[a dielectric-dependent hybrid + spin-orbit coupling] β-Ga2O3/β-AlGaO3 heterostructure, (010) orientation, at the in-plane lattice constant of β-AlGaO3: electron barrier from the first layer into the second = 1.15 eV, theoretical first layer's gap = 5.23 eV, theoretical second layer's gap = 6.41 eV
[a dielectric-dependent hybrid + spin-orbit coupling] β-Al0.5In0.25Ga1.25O3/β-AlIn0.5Ga0.5O3 heterostructure, (010) orientation, at the in-plane lattice constant of β-Ga2O3: electron barrier from the first layer into the second = -0.194 eV, theoretical first layer's gap = 5.17 eV, theoretical second layer's gap = 5.14 eV
[HSE06 + spin-orbit coupling] In0.375Ga0.625As0.8125Sb0.1875/AlAsSb (Sb fraction 0.75) heterostructure, (001) orientation, at the in-plane lattice constant of InP: electron barrier from the first layer into the second = 0.769 eV, hole barrier from the first layer into the second = -0.0108 eV, theoretical first layer's gap = 0.505 eV, theoretical second layer's gap = 1.26 eV
[HSE06 + spin-orbit coupling] Ge/Si heterostructure, (001) orientation, at the in-plane lattice constant of Ge: electron barrier from the first layer into the second = -0.769 eV, hole barrier from the first layer into the second = 0.522 eV, theoretical first layer's gap = 0.716 eV, theoretical second layer's gap = 0.469 eV; vs expt.: the interface of Ge with Si (amorphous): conduction band offset = 0.5 eV (Si's edge is the higher, film, a-Si/a-Ge, from optical gaps and measured zero valence offset); the interface of Si with Ge: valence band offset = 0.4 eV (Ge's edge is the higher, inferred from common Al2O3 conduction band reference, not a direct heterojunction, internal photoemission)
[a dielectric-dependent hybrid + spin-orbit coupling] NaTa0.25Sb0.75O3/BiGaO3 heterostructure, (001) orientation, at the in-plane lattice constant of NdGaO3 (remark: this method failed a lab check: barrier for electrons): electron barrier from the first layer into the second = 0.366 eV
[HSE06 + spin-orbit coupling] InGaAs (In fraction 0.6875)/AlAsSb (Sb fraction 0.625) heterostructure, (001) orientation, at the in-plane lattice constant of In0.625Al0.375As: electron barrier from the first layer into the second = 1.09 eV, hole barrier from the first layer into the second = -0.0723 eV, theoretical first layer's gap = 0.464 eV, theoretical second layer's gap = 1.48 eV
[HSE06 + spin-orbit coupling] In0.375Ga0.625As0.4375Sb0.5625/In0.3125Al0.6875As0.6875Sb0.3125 heterostructure, (001) orientation, at the in-plane lattice constant of InAs: electron barrier from the first layer into the second = 0.523 eV, hole barrier from the first layer into the second = 0.363 eV, theoretical first layer's gap = 0.323 eV, theoretical second layer's gap = 1.21 eV
[HSE06 + spin-orbit coupling] In0.8125Ga0.1875As0.6875P0.3125/In0.3125Al0.6875As on InP(001): electron barrier from the first layer into the second = 0.764 eV, hole barrier from the first layer into the second = 0.217 eV, theoretical first layer's gap = 0.728 eV, theoretical second layer's gap = 1.71 eV